Calculated properties

We ran r2SCAN on the Ba-Ni-Li compound Ba2NiLi [R3m] and found that its lowest q = 0 optical phonon frequency ν_opt (minus sign if imaginary) is 40.28 cm⁻¹.